{"compound": "a shorted capacitor of tetragonal (P4mm) PbZr0.5Ti0.5O3 (001) between TiN(001) electrodes", "system": "16 cation planes thick, ending in (Zr,Ti)O2 below and PbO above, ordered alloy, rock-salt TiN strained to fit the film, abrupt single-domain model, polarized away from the top interface", "method": "r2SCAN+rVV10", "remark": "not checked against measurements", "mean out-of-plane polar cation-anion offset in the bulk [Å]": 0.42}
{"compound": "polar o-phase (Pca21) Hf0.5Zr0.5O2 (111) layer between two grounded Pt (111) contacts", "system": "6 cation planes thick, ordered alloy, fcc Pt strained to fit the film, abrupt single-domain model, polarization counted from cubic fluorite, with 1/2 H added for each outermost cation at its top interface, polarized toward the top interface", "method": "r2SCAN+rVV10", "remark": "not checked against measurements", "mean out-of-plane polar cation-anion offset in the bulk [Å]": 0.17}
{"compound": "a shorted capacitor of tetragonal (P4mm) PbZr0.5Ti0.5O3 (001) between Rh(001) electrodes", "system": "16 cation planes thick, ending in (Zr,Ti)O2 below and PbO above, ordered alloy, fcc Rh strained to fit the film, single domain, polarized away from the top interface", "method": "r2SCAN+rVV10", "remark": "not checked against measurements", "mean out-of-plane polar cation-anion offset in the bulk [Å]": 0.42}
{"compound": "wurtzite-phase GaN(0001) layer between two niobium (110) contacts held at the same potential", "system": "8 cation planes (monodomain), bcc niobium electrodes strained to the film", "method": "r2SCAN+rVV10", "remark": "not checked against measurements", "mean out-of-plane polar cation-anion offset in the bulk [Å]": 0.64}
{"compound": "orthorhombic (Pca2_1) Hf0.5Zr0.5O2(001) ferroelectric capacitor with Ag(110) electrodes at zero bias", "system": "8 cation planes in the ordered alloy film, lattice mismatch taken up by straining the fcc silver, sharp-interface monodomain model, polarization relative to the cubic fluorite parent", "method": "r2SCAN+rVV10", "remark": "not checked against measurements", "mean out-of-plane polar cation-anion offset in the bulk [Å]": 0.29}
{"compound": "a shorted capacitor of wurtzite Ga0.67Sc0.33N (0001) between Hf-ended HfN(111) electrodes", "system": "8 cation planes thick, ordered alloy with zigzag chains of the rarer cation, rock-salt HfN strained to fit the film, single domain", "method": "r2SCAN+rVV10", "remark": "not checked against measurements", "mean out-of-plane polar cation-anion offset in the bulk [Å]": 0.58}